{"compound": "InAl₃Se₄", "space_group": "P6₃mc, no. 186", "method": "LDA", "remark": "doubtful: it includes the strain energy of another functional's geometry", "ΔH_f [eV per atom]": -0.62}
{"compound": "diamond cubic Sn", "system": "-3% uniaxial strain along [110]", "method": "PBEsol", "mean density of states in a window of roughly ±0.2 eV centred on E_F [states/eV per atom]": 0.076, "E(ε) − E(0) [meV/atom]": 5.220, "σ (uniaxial, tension positive) [GPa]": -1.593}
{"compound": "HfNiBi", "space_group": "F4̄3m, no. 216", "system": "-1.5% biaxial strain in the (110) plane", "method": "SCAN", "mean density of states in a window of roughly ±0.2 eV centred on E_F [states/eV per atom]": 0.556, "mean Fermi speed [10⁵ m/s]": 5.031}
{"compound": "Zn₂SnSiAs₄", "space_group": "I4̄2m, no. 121", "system": "+0.8% biaxial strain in the (001) plane", "method": "HSE06", "unit cell dimension a [Å]": 5.756, "unit-cell parameter c [Å]": 11.41, "calculated density [g cm⁻³]": 5.071, "average nearest-neighbor distance [Å]": 2.436, "shortest Si nearest-neighbour distance [Å]": 2.384, "d_max from Si to its first coordination shell [Å]": 2.384}
{"compound": "Co₂Ni₃Ag", "space_group": "P4/mmm, no. 123", "system": "+1.5% biaxial strain in the (001) plane", "method": "PBEsol+DMFT", "maximum long-time d-shell magnetic moment in the paramagnetic phase [Bohr magnetons]": 1.364, "largest instantaneous d-electron local moment [Bohr magnetons]": 1.777, "mass enhancement factor": 3.443}
{"compound": "In₄SbN₃", "space_group": "P4̄3m, no. 215", "method": "LDA", "ΔH_f [eV per atom]": 0.05}
{"compound": "Ca₂InO₃Cl", "space_group": "P4/nmm, no. 129", "method": "SCAN+rVV10", "volume [A^3/atom]": 15.9}
{"compound": "HgCd₄SSe₄", "space_group": "R3m, no. 160", "method": "LDA", "remark": "doubtful: it includes the strain energy of another functional's geometry", "ΔH_f [eV per atom]": -0.47}
{"compound": "LiInSi2O6", "space_group": "C222", "method": "MACE-MPA-0+D3(BJ) (machine-learned potential)", "remark": "without LO-TO splitting", "maximum zone-center phonon frequency (no LO-TO splitting) [1/cm]": 1071}
{"compound": "Sr₂Au₂ZnSi₅", "space_group": "Amm2, no. 38", "system": "+1% uniaxial strain along [100]", "method": "PBEsol", "mean density of states in a window of roughly ±0.2 eV centred on E_F [states/eV per atom]": 0.362, "E(ε) − E(0) [meV/atom]": 0.379, "σ (uniaxial, tension positive) [GPa]": 0.688}
{"compound": "LiYSTe", "space_group": "P3m1, no. 156", "method": "LDA+SOC", "electron effective mass [m_e]": 0.80}
{"compound": "Fe₃CoS₄", "space_group": "I4̄2m, no. 121", "method": "GAM", "mean density of states in a window of roughly ±0.4 eV centred on E_F [states/eV per atom]": 0.438}
{"compound": "FrCs4HBr4", "space_group": "I4/m", "system": "+1.5% uniaxial strain along [100]", "method": "r²SCAN+rVV10", "E(ε) − E(0) [meV/atom]": 0.521, "σ (uniaxial, tension positive) [GPa]": 0.257}
{"compound": "YAuO₂", "space_group": "P6₃/mmc, no. 194", "method": "r2SCAN", "static dielectric constant ε_0": 11.1}
{"compound": "Ti₆InGa", "space_group": "P6̄m2, no. 187", "method": "MS2", "volume [A^3/atom]": 17.0}
{"compound": "Ga₂Al₃PN₄", "space_group": "R3m, no. 160", "method": "PBEsol", "mean density of states in a window of roughly ±0.2 eV centred on E_F [states/eV per atom]": 0.093}